Simulation summary

HSE06 hybrid DFT gives a neutral Ir_La center in LaIrAl6 in P4/mmm (32-atom simulation cell, with respect to the elemental phases) (remark: doubtful: it includes the strain energy of another functional's geometry) a formation energy of 4.6 eV.
vdW-DF2 predicts that a neutral Al vacancy (site 4 of 6) in NiAgCu2Al6 in Cm (30-atom cell, from the pure elements) (remark: doubtful: it includes the strain energy of another functional's geometry) has a formation energy of -0.2 eV.